DFT results

When an O atom (bonded to 2 In, 1 Ga and 1 Zn; 3.88 Å from the defect) at interstitial H (charge -1; as H on metal; nearest metals In at 1.8 Å, Ga at 2.3 Å, In at 2.9 Å, In at 2.9 Å and In at 3.7 Å) in amorphous In-Ga-Zn oxide (In:Ga:Zn = 10:1:1) is calculated with HSE06 on r2SCAN geometries (remark: such values missed their lab check; a learned potential made the glass; usually not the lowest form at this charge), the quadrupole coupling C_Q of ¹⁷O is -3.63 MHz.

We ran DFT-r2SCAN on an O atom (bonded to 3 Ga; 3.26 Å from the defect) at an O vacancy holding one H (charge +1; as H on metal; the missing O was bonded to 1 In and 2 Ga; nearest metals Ga at 2.0 Å, In at 2.1 Å, Ga at 3.0 Å, Ga at 3.1 Å and Ga at 3.6 Å) in amorphous ternary oxide containing indium and gallium in a mole ratio of 1 to 5 (remark: such values missed their lab check; a learned potential made the glass) and found that its quadrupole coupling C_Q of ¹⁷O is 5.52 MHz and its field-gradient asymmetry η is 0.15.

When an O atom (bonded to 2 In and 2 Zn; 3.05 Å from the defect) at an O vacancy holding one H (charge -1; as H on metal; the missing O was bonded to 2 In and 2 Zn; nearest metals In at 1.9 Å, Zn at 2.1 Å, Zn at 2.1 Å, In at 2.2 Å and Zn at 3.5 Å) in amorphous ternary oxide containing indium and zinc in a mole ratio of 1 to 2 is calculated with HSE06 on r2SCAN geometries (remark: such values missed their lab check; a learned potential made the glass; it may ionize in a larger cell; metals trap two of the electrons, and in HSE06 such forms are almost never as stable as charge +1), the quadrupole coupling C_Q of ¹⁷O is -2.23 MHz.

We ran DFT-r2SCAN on an O atom (bonded to 3 In and 1 Zn; 3.40 Å from the defect) at interstitial H (charge -1; as H on metal; nearest metals Zn at 2.0 Å, In at 2.0 Å, Zn at 2.0 Å, Zn at 2.3 Å and Zn at 3.1 Å) in amorphous ternary oxide containing indium and zinc in a mole ratio of 2 to 1 (remark: such values missed their lab check; a learned potential made the glass; it may ionize in a larger cell; usually not the lowest form at this charge) and found that its quadrupole coupling C_Q of ¹⁷O is 3.66 MHz and its field-gradient asymmetry η is 0.21.

When an O atom (bonded to 3 In and 1 Ga; 3.56 Å from the defect) at an O vacancy (charge 0; the missing O was bonded to 2 Ga and 1 Zn; nearest metals Ga at 1.5 Å, Zn at 1.8 Å, In at 2.5 Å, Ga at 3.0 Å and Zn at 3.2 Å) in amorphous phase of In-Ga-Zn-O with 2:3:1 cation stoichiometry is calculated with DFT-r2SCAN (remark: such values missed their lab check; a learned potential made the glass; the sign means little, as η is near 1), the quadrupole coupling C_Q of ¹⁷O is -2.80 MHz and the field-gradient asymmetry η is 0.95.

When an O atom (bonded to 2 Ga and 1 Zn; 2.77 Å from the defect) (the higher in coupling of 2 such) at interstitial H (charge -1; as H on metal; nearest metals Ga at 1.6 Å, Ga at 2.7 Å, Zn at 3.0 Å, Zn at 3.0 Å and Ga at 3.1 Å) in amorphous ternary oxide containing gallium and zinc in a mole ratio of 2 to 1 is calculated with HSE06 on r2SCAN geometries (remark: such values missed their lab check; a learned potential made the glass; usually not the lowest form at this charge), the quadrupole coupling C_Q of ¹⁷O is 5.87 MHz.

We ran LAK on r2SCAN geometries on an O atom (bonded to 3 In and 1 Ga; 3.77 Å from the defect) at interstitial H (charge -1; as a hydroxyl; nearest metals Ga at 2.3 Å, Ga at 2.5 Å, Ga at 2.6 Å, Zn at 2.6 Å and In at 2.6 Å) in amorphous phase of In-Ga-Zn-O with 2:1:2 cation stoichiometry (remark: such values missed their lab check; a learned potential made the glass; metals trap two of the electrons, and in HSE06 such forms are almost never as stable as charge +1; includes a lasting rearrangement of the glass) and found that its quadrupole coupling C_Q of ¹⁷O is 2.53 MHz.

We ran LAK on r2SCAN geometries on an O atom (bonded to 3 Zn; 3.19 Å from the defect) at an O vacancy holding one H (charge -1; as H on metal; the missing O was bonded to 1 Ga and 3 Zn; nearest metals Zn at 1.9 Å, Zn at 2.0 Å, Ga at 2.1 Å, Zn at 2.7 Å and Ga at 2.8 Å) in amorphous phase of In-Ga-Zn-O with 1:3:6 cation stoichiometry (remark: such values missed their lab check; a learned potential made the glass; metals trap two of the electrons, and in HSE06 such forms are almost never as stable as charge +1) and found that its quadrupole coupling C_Q of ¹⁷O is 3.11 MHz.

When an O atom (bonded to 1 In and 2 Ga; 2.99 Å from the defect) at an O vacancy holding one H (charge +1; as H on metal; the missing O was bonded to 1 In and 2 Ga; nearest metals Ga at 1.7 Å, In at 2.0 Å, Ga at 2.6 Å, Ga at 3.3 Å and In at 3.4 Å) in amorphous ternary oxide containing indium and gallium in a mole ratio of 1 to 2 is calculated with LAK on r2SCAN geometries (remark: such values missed their lab check; a learned potential made the glass), the quadrupole coupling C_Q of ¹⁷O is 5.21 MHz.

We ran LAK on r2SCAN geometries on an O atom (bonded to 1 In and 2 Ga; 2.64 Å from the defect) at interstitial H (charge -1; as H on metal; nearest metals Zn at 1.6 Å, Ga at 1.9 Å, Ga at 2.7 Å, Zn at 2.7 Å and Zn at 3.6 Å) in amorphous phase of In-Ga-Zn-O with 1:3:2 cation stoichiometry (remark: such values missed their lab check; a learned potential made the glass; usually not the lowest form at this charge) and found that its quadrupole coupling C_Q of ¹⁷O is 3.52 MHz.

We ran HSE06 on r2SCAN geometries on an O atom (bonded to 1 In, 1 Ga and 1 Zn at 1.81 to 2.12 Å) in amorphous In-Ga-Zn oxide (In:Ga:Zn = 1:2:1) (defect-free, quenched sample 5) (remark: such values missed their lab check; a learned potential made the glass) and found that its quadrupole coupling C_Q of ¹⁷O is 4.22 MHz.

We ran DFT-r2SCAN on an O atom (bonded to 1 In and 2 Zn; 3.27 Å from the defect) at an O vacancy holding one H (charge +1; as H on metal; the missing O was bonded to 4 Zn; nearest metals Zn at 1.9 Å, Zn at 2.0 Å, Zn at 2.1 Å, Zn at 2.7 Å and Zn at 3.4 Å) in amorphous In-Zn oxide (In:Zn = 1:3) (remark: such values missed their lab check; a learned potential made the glass) and found that its quadrupole coupling C_Q of ¹⁷O is 3.64 MHz and its field-gradient asymmetry η is 0.56.